Simulation summary

| Crystal | System | Functional | Remark | Result |
|---|---|---|---|---|
| clean (100) surface of tungsten | one impact of a neutral 8 eV He atom, normal impact, in-plane distance from the aim point 1.27 Å for outermost-layer W and 1.01 Å for W at depth 1.5 Å, sample at 0 K, depths referenced to the topmost host atom, negative outward | r²SCAN molecular dynamics | one trajectory, not a mean | depth of the projectile (at 19.6 fs) -0.20 Å; depth of the projectile (at 24.9 fs) -0.01 Å; depth of the projectile (at 34.2 fs) -0.53 Å; depth of the projectile (at 41.9 fs) -1.39 Å; depth of the projectile (at 49 fs) -2.35 Å; depth of the projectile (at 55.8 fs) -3.34 Å |
| bare monoclinic HfO2(-111) | one impact of a neutral 5 eV F atom, incident along the normal, on a line that passes 0.80 Å from O 1.2 Å below the top and 1.59 Å from Hf 1.2 Å below the top, slab at 0 K, depths below the host's highest atom, negative above it | r²SCAN molecular dynamics | one trajectory, not a mean | depth of the projectile (at 59.1 fs) 0.14 Å; depth of the projectile (at 87.6 fs) 0.03 Å; depth of the projectile (at 114.6 fs) 0.39 Å; depth of the projectile (at 144.6 fs) 0.11 Å; depth of the projectile (at 210.6 fs) -0.55 Å; depth of the projectile (at 252.3 fs) -0.68 Å |
| clean (111) surface of platinum | one impact of a neutral 6.8 eV Xe atom, incident axis tilted 30° from the surface normal, two top-layer Pt atoms 0.97 and 1.60 Å off axis, slab T = 0 K, depth from the top host atom (+ below, − above) | r²SCAN molecular dynamics | one trajectory, not a mean | depth of the projectile (at 129.1 fs) -2.09 Å; depth of the projectile (at 165.1 fs) -2.51 Å; depth of the projectile (at 195.1 fs) -2.89 Å; depth of the projectile (at 225.1 fs) -3.29 Å; depth of the projectile (at 285.1 fs) -4.06 Å; depth of the projectile (at 315.1 fs) -4.44 Å |
| clean (111) surface of copper | one impact of a neutral 5 eV H atom, at normal incidence, aiming point 0.1 Å from the highest Cu atom, line of incidence 0.10 Å from surface Cu and 1.36 Å from Cu at a depth of 2.1 Å, substrate at 0 K, depths relative to the highest substrate atom, positive into the substrate | r²SCAN molecular dynamics | one trajectory, not a mean; leaves out the loss to the electrons, which may be larger | depth of the projectile (at 10.3 fs) -2.05 Å |
| clean Si(100) (p(2×2), buckled dimers) | one impact of a neutral 25 eV Cl atom, at normal incidence, aiming point 0.1 Å from the highest Si atom, line of incidence 0.10 Å from surface Si and 1.82 Å from Si at a depth of 1.4 Å, substrate at 0 K, depths relative to the highest substrate atom, positive into the substrate | r²SCAN molecular dynamics | one trajectory, not a mean | depth of the projectile (at 64.4 fs) -0.67 Å; depth of the projectile (at 93.5 fs) -0.10 Å; depth of the projectile (at 169.3 fs) 0.65 Å; depth of the projectile (at 253.2 fs) 0.42 Å; depth of the projectile (at 295.9 fs) 0.00 Å; depth of the projectile (at 379.3 fs) -0.33 Å |
| C(0001) (graphite) | one impact of a neutral 30 eV Ar atom, normally incident, aimed 0.70 Å from one top-layer C atom and 0.72 Å from another, substrate temperature 0 K, depths relative to the highest substrate atom, negative above it | r²SCAN molecular dynamics | one trajectory, not a mean | depth of the projectile (at 71 fs) -1.32 Å; depth of the projectile (at 96.4 fs) -1.97 Å; depth of the projectile (at 118 fs) -2.58 Å; depth of the projectile (at 137.3 fs) -3.18 Å; depth of the projectile (at 156.9 fs) -3.81 Å |
| Mo(110), with half a layer of O in threefold hollows (2×1) | one impact of a neutral 25 eV Ar atom, incident along the normal, aimed at a point 0.1 Å from the highest Mo atom, on a line that passes 1.77 Å from O 1.1 Å above the top and 1.78 Å from O 1.1 Å above the top, slab at 0 K, depths below the host's highest atom, negative above it | r²SCAN molecular dynamics | one trajectory, not a mean | depth of the projectile (at 41.1 fs) -1.74 Å; depth of the projectile (at 51.9 fs) -2.21 Å; depth of the projectile (at 62.2 fs) -2.70 Å; depth of the projectile (at 72.6 fs) -3.19 Å; depth of the projectile (at 93.2 fs) -4.17 Å; depth of the projectile (at 103.5 fs) -4.67 Å |
| 1L-MoS2 | one impact of a neutral 75 eV Ar atom, normal impact on a slab at 0 K, aimed 0.1 Å off center in the widest gap between top atoms, with top S atoms 1.73 and 1.87 Å off the incident axis, signed depth from the topmost host atom, negative outward | r²SCAN molecular dynamics | one trajectory, not a mean | depth of the projectile (at 22.6 fs) 0.62 Å; depth of the projectile (at 31.3 fs) 1.91 Å; depth of the projectile (at 40.5 fs) 3.21 Å; depth of the projectile (at 53.7 fs) 5.16 Å; depth of the projectile (at 62.1 fs) 6.46 Å |
| clean (0001) surface of ruthenium | one impact of a neutral 15 eV Ar atom, at normal incidence, aiming point 0.1 Å from the highest Ru atom, line of incidence 0.10 Å from surface Ru and 1.48 Å from Ru at a depth of 2.0 Å, substrate at 0 K, depths relative to the highest substrate atom, positive into the substrate | r²SCAN molecular dynamics | one trajectory, not a mean | depth of the projectile (at 68.9 fs) -2.77 Å; depth of the projectile (at 82.5 fs) -3.41 Å |
| Si0.5Ge0.5(100)-(2×1), with one Cl on each dimer atom | one impact of a neutral 25 eV Ar atom, incident along the normal, aimed at a point 0.1 Å from the highest atom, which is Cl, on a line that passes 0.10 Å from Cl 2.0 Å above the top and 0.75 Å from Ge at the top, slab at 0 K, depths below the host's highest atom, negative above it | r²SCAN molecular dynamics | one trajectory, not a mean | depth of the projectile (at 1.2 fs) -5.71 Å; depth of the projectile (at 7.1 fs) -5.06 Å; depth of the projectile (at 13 fs) -4.41 Å; depth of the projectile (at 19.3 fs) -3.77 Å; depth of the projectile (at 25.9 fs) -3.31 Å; depth of the projectile (at 38.2 fs) -3.22 Å |